monoclinic ordered Sr₀.₅Ca₀.₅ZnO₂ (No. 11)
functional: r2SCAN
modulus of rigidity: 56 GPa
Young's modulus: 141 GPa

tetragonal CaO₂ (No. 139), (001) facet
functional: r2SCAN+rVV10
E_surf: 0.36 J m-2